Simulation summary

substitutional Sn on the W site in amorphous W4N, mean value over the sites sampled / PBEsol on r²SCAN geometries (remark: not checked against measurements; a learned potential made the glass; only 2 sites gave a value; sites were chosen for an easy hop of the host's atom) / binding energy to a neighbouring W vacancy (positive if they attract): 0.88 eV